Computed values

Task: estimate the HSE06+D3 result for BaAgCuTe2 (barium silver copper telluride) in Pnma, No. 62.
Answer: enthalpy of formation -0.95 eV per atom

Task: estimate the r2SCAN result for Mn2As2O7 in C2, No. 5.
Answer: enthalpy of formation -1.64 eV per atom

Task: estimate the r2SCAN result for Mn4NiTe2 (manganese nickel telluride) in I4/mcm, No. 140.
Answer: density ρ 6.54 g/cc, decomposition energy (negative if stable) 149 meV per atom, cohesive energy per atom 3.44 eV per atom and DOS(E_F) 0.16 per eV per atom

Task: estimate the r2SCAN result for TcBe3 intermetallic in P63/mmc, No. 194.
Answer: enthalpy of formation -0.21 eV per atom

Task: estimate the r2SCAN result for Zr4Mn3Fe3Pd2 intermetallic in P-6m2, No. 187.
Answer: incompressibility 121 GPa

Task: estimate the r2SCAN result for Au as a dilute alloying solute in B2 TiRu in Pm-3m, No. 221.
Answer: solution energy of Au on the Ru site 0.13 eV, solution energy of Au on the Ru site at saturation 1.00 eV, relaxation volume of Au on the Ru site 4.2 Å3 and binding energy between a vacancy and substitutional gold on the ruthenium site 0.38 eV

Q: What does r2SCAN give for NaBa7Sr16Fe16N32 in Pm, No. 6?
A: The density ρ is 4.59 g/cc, the decomposition energy (negative if stable) is 36 meV per atom, the cohesive energy per atom is 4.42 eV per atom and the DOS(E_F) is 0.13 per eV per atom.

Task: estimate the r²SCAN, against HSE06's band edges result for interstitial H in half-Heusler TiRhSb in F-43m.
Answer: donor ionisation energy (E_C − E_D) 0.52 eV, acceptor level above the VBM 0.97 eV and distance of the deepest charge transition level from the closer band edge 0.52 eV